First-principles data

HfTiAg (P4/nmm) by LAK (remark: doubtful: it includes the strain energy of another functional's geometry) → relative total energy (I4mm phase taken as zero) 68.47 meV per atom